Q: What does PET-OMat-S (machine-learned potential) give for a two-dimensional (2D) nanosheet of ScInSTe2 (-1% biaxial strain in its plane) (remark: without LO-TO splitting)?
A: The highest zone-center phonon is 274 cm-1.